First-principles data

* NaAlMo2O8 [P-3m1]: r2SCAN meta-GGA calculated smallest valence-to-conduction band gap at the same k-point 4.351 eV [experimental value: NaAlMo2O8 (monoclinic, C2/c): optical gap = 4.5 eV (ceramic, diffuse reflectance)]
* rhombohedral RhRbS2 [R-3m]: DFT (PBEsol) calculated smallest valence-to-conduction band gap at the same k-point 1.175 eV
* rhombohedral PbMgSSe [R3m]: DFT (PBEsol) calculated smallest valence-to-conduction band gap at the same k-point 1.046 eV
* Ca4NBiTe [Cmcm]: HSE06 hybrid DFT calculated smallest valence-to-conduction band gap at the same k-point 1.725 eV